amorphous-phase InGaZnO4, Zn atom (neighbours O at 1.90, 1.99 and 1.99 Å; nearest metal Zn at 2.65 Å; 1.78 Å from the defect) at an O vacancy (charge +1; the missing O was bonded to 1 Ga and 3 Zn; nearest metals Zn at 1.8 Å, Zn at 1.9 Å, Zn at 2.6 Å, Ga at 3.0 Å and In at 3.4 Å) by r2SCAN meta-GGA (remark: not checked against measurements; a learned potential made the glass; the isotropic part lacks core polarization; this form is never the stable one in HSE06) → isotropic ⁶⁷Zn hyperfine coupling 222 MHz, principal ⁶⁷Zn hyperfine value (smallest in size) 211 MHz, principal ⁶⁷Zn hyperfine value (middle in size) 215 MHz, principal ⁶⁷Zn hyperfine value (largest in size) 239 MHz
amorphous In-Ga-Zn oxide (In:Ga:Zn = 1:3:6), Zn atom (neighbours O at 1.93, 2.04 and 2.08 Å; H at 1.82 Å; nearest metal Zn at 2.84 Å; 1.69 Å from the defect) at an O vacancy holding one H (charge 0; as H on metal; the missing O was bonded to 1 In, 1 Ga and 2 Zn; nearest metals Zn at 1.7 Å, Zn at 1.9 Å, Ga at 2.2 Å, In at 2.3 Å and Zn at 2.8 Å) by r2SCAN meta-GGA (remark: not checked against measurements; a learned potential made the glass; it may ionize in a larger cell; the isotropic part lacks core polarization; this form is never the stable one in HSE06) → isotropic ⁶⁷Zn hyperfine coupling 143 MHz, principal ⁶⁷Zn hyperfine value (smallest in size) 135 MHz, principal ⁶⁷Zn hyperfine value (middle in size) 140 MHz, principal ⁶⁷Zn hyperfine value (largest in size) 154 MHz